GaN(0001)/Nb2AlC interface
functional: r2SCAN with HSE06 band edges
remark: this method failed its lab check
electron barrier height: -0.02 eV
hole barrier height: 3.17 eV